Within r2SCAN, SrIrF6 [R-3] (remark: doubtful: it relaxed to a cell whose proportions differ from the given one's by over 8%) is found to have a bulk elastic modulus of 13 GPa.
Within PBEsol, BaNbRhAs2 [I-4m2] is found to have a C33 of 89.05 GPa, a C44 of 24.14 GPa, a direction-averaged Drude plasma frequency of 1.885 eV, a bare in-plane plasma frequency ωp,ab of 2.077 eV, a Drude ħω_p (c-axis component) of 1.424 eV and an orientationally averaged ρλ figure of merit of 33.92 10⁻¹⁶ Ω m².